With r2SCAN, we obtain for interstitial vanadium diffusion in hexagonal Ta2AlC (tantalum aluminum carbide) [#194] a magnetic moment of V (at the transition state) of 1.78 μB, a relaxation volume (at the transition state) of 14.3 Å³, a shortest V-Al distance (at the transition state) of 2.42 Å and a shortest V-Ta distance (at the transition state) of 2.60 Å.